Calculated properties

HfPtSe$_2$Te$_2$, point defect Zr$_{\mathrm{Hf}}$ in a sheet, 1 out of 6; PBEsol (remark: doubtful); work function: 4.36 eV
CrMoN2 (P63/mmc), (10-10) surface, 7.2 Å film; PBE (remark: doubtful); work function: 4.71 eV
NiAl, (110) surface slab, ca. 12 Å thick, outermost aluminum exchanged for iron; PBEsol; work function: 4.81 eV
Tc (Fm$\bar{3}$m, #225), (0 0 1) surface plane, 11.6 Å thick; PBE+rVV10L; work function: 4.61 eV; vs experiment: Tc (P63/mmc): work function 4.58 eV (polycrystal)
LaNiBN (P4/nmm, #129), (0 0 1) surface plane, 7.4 Å thick; r2SCAN; work function: 1.95 eV
Zr$_4$PtZn (C2/m, #12), (1 0 0) surface plane, 10.7 Å thick; PBE; work function: 2.94 eV
ZrSi$_2$ (Fddd, #70), (0 0 1) surface plane, 6.7 Å thick; PBE; work function: 3.52 eV; vs experiment: ZrSi2 (Cmcm): work function 3.95 eV
ZrCuSiP (P4/nmm, #129), (1 0 0) surface plane, 7.1 Å thick; WC; work function: 4.55 eV
ThCr2Si2-type BaRh2As2 (I4/mmm), (101) surface, 7.7 Å film; r2SCAN; work function: 3.77 eV
TiHfCN (R3m, #160), (11$\bar{2}$0) surface plane, 4.7 Å thick; PBEsol; work function: 3.59 eV
bcc In, (1 1 0) surface plane, 16.2 Å thick; PBE+D3; work function: 3.90 eV; vs experiment: In (I4/mmm): work function 4.2 eV
GeSe2 (P-3m1), sheet, 4 layers; PBE+D3(BJ); work function: 5.54 eV